Computed values

- TlNiPuS3 in Cmcm: DFT (r2SCAN) field gradient Vzz (Tl) 1.84 ×10²¹ V/m², field gradient's asymmetry (Tl) 0.75, field gradient Vzz (Ni) -10.3 ×10²¹ V/m², field gradient's asymmetry (Ni) 0.31, quadrupole coupling size (Ni) 40.2 MHz, highest NQR line (Ni) 20.4 MHz